DFT results

Calculations on BeMoO4 in P63 with r²SCAN yield a volume of 19.6 Å^3/atom.